Calculated properties

With RPBE//rev-vdW-DF2, we obtain for the reaction NH* + O* → OH* + N* on Al/Ni-terminated NiAl(110) (remark: not checked against measurements) a ΔE_rxn (species adsorbed separately) of 0.85 eV.